Compound, Symmetry, Theory, Result
ScTiNiIr, #216, r2SCAN meta-GGA, unscreened plasma energy of free electrons 2.67 eV; lowest plasmon 14.37 eV; plasmonic quality −ε1/ε2 at 633 nm 0.00; sunlight absorbed by an opaque piece 44 %; daylight through a 10 nm film 34 %; mean interband ε2 from 800 to 2500 nm 47
KAu₃In₄, #123, r2SCAN meta-GGA, unscreened plasma energy of free electrons 5.53 eV; least unscreened plasma energy over polarisations 4.25 eV; lowest plasmon 9.33 eV; plasmonic quality −ε1/ε2 at 633 nm 1.2; sunlight absorbed by an opaque piece 27 %; daylight through a 10 nm film 27 %